Simulation summary

| formula | space group | method | remark | magnetization M [μB/atom] |
|---|---|---|---|---|
| AuAl5Si4 | I4/mmm | r²SCAN | - | 0.00 |
| Pd5As3 | Amm2 | r²SCAN+rVV10 | - | 0.00 |
| Y2Mn2O5 | Cm | r²SCAN+U | - | 0.00 |
| BiAs | Fm-3m | r²SCAN+rVV10 | - | 0.00 |
| FeTcF7 | C2221 | r²SCAN+U+rVV10 | - | 0.00 |
| Mg3Mn2N4 | C2/m | HSE06 | - | 0.00 |
| Rb4WS5 | P21/m | r²SCAN | - | 0.00 |
| GaHfF7 | Cmmm | r²SCAN+rVV10 | - | 0.00 |
| Ni4Pd11ZnSe2 | Pmmm | r²SCAN | the magnetic order is undecided | 0.00 |
| LaNiGe3 | I4mm | r²SCAN | - | 0.00 |
| KGaO2 | I-42d | r²SCAN | - | 0.00 |
| MnAl2O4 | Pnma | r²SCAN+U | - | 0.00 |